First-principles data

compound  symmetry  system  method  remark  result
hexagonal yttrium disilicide  -  magnesium-on-yttrium substitution, 1 in 8  MGGAC  -  mean density of states in a window of roughly ±0.4 eV centred on EF 0.502 states/eV per atom
Y₄AlSe₂  #11  neutral aluminum vacancy, 28-atom cell  r²SCAN  -  mean density of states in a window of roughly ±0.4 eV centred on EF 0.700 states/eV per atom
La₃NiIn₅  #157  -  PBEsol  -  mean density of states in a window of roughly ±0.4 eV centred on EF 0.601 states/eV per atom
V₃GaN  #63  -  r2SCAN+SOC  -  mean density of states in a window of roughly ±0.4 eV centred on EF 0.705 states/eV per atom
Hf3TiSe5Te3  P3m1  Cl substituting for Se (site 5 of 5), 20% Cl  r2SCAN+D3(BJ)  -  mean density of states in a window of roughly ±0.4 eV centred on EF 0.398 states/eV per atom
Ca₂ScPt₄Si₃  #21  neutral calcium vacancy, 30-atom cell  HSE06  doubtful: the average over energy may be far from the value at the Fermi level itself, and can even change the other way  mean density of states in a window of roughly ±0.4 eV centred on EF 0.427 states/eV per atom
BaZn₂GeSi  #107  -  WC  -  mean density of states in a window of roughly ±0.4 eV centred on EF 0.192 states/eV per atom
ordered InAs₀.₄Sb₀.₆  #12  neutral antimony vacancy (site 1 of 2), 30-atom cell  PBEsol  -  mean density of states in a window of roughly ±0.4 eV centred on EF 0.461 states/eV per atom
Pd3TlH  Pm-3m  -  vdW-DF-C09  -  mean density of states in a window of roughly ±0.4 eV centred on EF 0.138 states/eV per atom
LaNiBi  #194  cadmium-on-bismuth substitution, 1 in 12  rMS-RPBEl  -  mean density of states in a window of roughly ±0.4 eV centred on EF 0.590 states/eV per atom
triiron aluminide (Fe₃Al)  #139  gallium-on-aluminum substitution, 1 in 8  r²SCAN  -  mean density of states in a window of roughly ±0.4 eV centred on EF 0.716 states/eV per atom; DOS spin polarization near EF -47.24 %; net μ_spin per cell 55.27 μB; maximum local spin moment 2.533 μB
Ba₂Ga₃Sn  #25  antimony-on-tin substitution, 1 in 4  HSEsol  -  mean density of states in a window of roughly ±0.4 eV centred on EF 0.374 states/eV per atom
TiTaIr₂  #123  niobium-on-tantalum substitution, 1 in 8  HSE06  -  mean density of states in a window of roughly ±0.4 eV centred on EF 0.248 states/eV per atom
Sc₃HfCu₂  #123  neutral scandium vacancy (8-fold site), 24-atom cell  N12  -  mean density of states in a window of roughly ±0.4 eV centred on EF 1.064 states/eV per atom
Ti₃MoRuCo  #99  neutral cobalt-on-ruthenium antisite defect, 24-atom cell  r²SCAN  -  mean density of states in a window of roughly ±0.4 eV centred on EF 0.765 states/eV per atom
AlB2-type TaB2  P6/mmm  W substituting for Ta, 1 in 8  LAK  -  mean density of states in a window of roughly ±0.4 eV centred on EF 0.310 states/eV per atom
Ni₄Cu₃In₃  #164  -  BLYP  -  mean density of states in a window of roughly ±0.4 eV centred on EF 0.563 states/eV per atom
TiTaSn4  I4/mcm  Hf substituting for Ti, 1 in 4  MS0  -  mean density of states in a window of roughly ±0.4 eV centred on EF 0.565 states/eV per atom
WC-type tantalum mononitride  -  vanadium-on-tantalum substitution, 1 in 18  PBEsol  -  mean density of states in a window of roughly ±0.4 eV centred on EF 0.072 states/eV per atom
ZrAu₂  #139  copper-on-gold substitution, 1 in 18  PBEsol  -  mean density of states in a window of roughly ±0.4 eV centred on EF 0.504 states/eV per atom
Ba3Ti4O9  R-3m  neutral Ba vacancy (9-fold site), 32-atom cell  PBEsol  -  mean density of states in a window of roughly ±0.4 eV centred on EF 0.438 states/eV per atom; DOS spin polarization near EF 17.10 %; net μ_spin per cell 3.344 μB; maximum local spin moment 0.494 μB
InAg8Te6  P1  middle pair  HISS  -  mean density of states in a window of roughly ±0.4 eV centred on EF 0.244 states/eV per atom
Zr₄PdAg  #123  -  r2SCAN+D3(BJ)  -  mean density of states in a window of roughly ±0.4 eV centred on EF 0.576 states/eV per atom
Pd₃In  #221  -  mBEEF  -  mean density of states in a window of roughly ±0.4 eV centred on EF 0.727 states/eV per atom